Computed values

* Li5BiO (space group F-43m, #216), at 2 GPa: HSE06@PBE theoretical bandgap energy 0.97 eV